DD-PBE0 on HSE06 geometries gives a Ca_Ga-As_N pair in hexagonal GaN (charge +2, spin 1/2, about C1 symmetry, nucleus: Ga with 3 N at 1.90 to 1.94 Å and 1 As at 2.38 Å, 2.38 Å from the atom with the most spin) (remark: the isotropic part lacks core polarization) a Fermi contact term for ⁶⁹Ga of -5.59 MHz and a ⁶⁹Ga anisotropic hyperfine parameter b (A∥ = a + 2b) of 17.1 MHz.
PBEsol on HSE06 geometries gives a S_O-Li_Ga pair in monoclinic Ga2O3 (charge -1, spin 1/2, on the Ga site with 4 O at a mean 1.84 Å and the O site with 3 Ga at a mean 1.91 Å, about Cs symmetry, nucleus: Ga with 5 O at 1.94 to 2.13 Å and 1 S at 2.30 Å, 2.3 Å from the atom with the most spin, mean of 2 alike) (remark: this charge is never the stable one; the isotropic part lacks core polarization) a Fermi contact term for ⁶⁹Ga of -64.2 MHz and a ⁶⁹Ga anisotropic hyperfine parameter b (A∥ = a + 2b) of -0.81 MHz.